First-principles data

Zr3NbN4 in R-3m, (11-20) surface, 8.0 Å film
functional: DFT-PBEsol
density of states within about 0.2 eV of the Fermi level: 0.542 states/eV per atom

InBa3O in Pm-3m, N replacing O, 25% N substitution
functional: DFT (LDA)
density of states within about 0.4 eV of the Fermi level: 0.803 states/eV per atom

Cr2ZnTe4 in Fd-3m, neutral interstitial Zn, supercell of 28 atoms
functional: DFT-HSE06
density of states within about 0.4 eV of the Fermi level: 0.154 states/eV per atom
spin polarisation near the Fermi level: 95.73 %
net spin moment of the cell: 25.98 μB
largest spin moment on one atom: 3.654 μB

NaK2BP2 in C2/m, Ba replacing K (6-fold site), 1 of 12 replaced
functional: DFT-r2SCAN
lattice constant a: 12.49 Å
lattice constant b: 4.966 Å
lattice constant c: 12.13 Å
mean distance from the doped site to its 6 nearest neighbours: 3.287 Å
change in volume per atom: -0.017 %

(1 1 0) CoRhMnTi surface in F-43m, film 6.3 angstroms in thickness
functional: BEEF-vdW
net moment: 1.05 μB per atom

MoReV2S8 in Pmm2, neutral Mo-on-vanadium antisite (site 1 of 2), vs. pure elements, 24 atoms/cell
functional: r²SCAN+rVV10
defect formation energy: 0.01 eV

Mg2Si in Pnma, (001) surface, 16.0 Å film
functional: optB86b-vdW
remark: doubtful: it includes the strain energy of another functional's geometry
surface energy: 0.93 J/m²

TiZr3O8 in I-42m, neutral Zr vacancy (8-fold site), supercell of 24 atoms
functional: PBEsol+SOC
net spin moment of the cell: 3.999 μB
largest spin moment on one atom: 0.543 μB
largest orbital moment on one atom, in size: 0.004 μB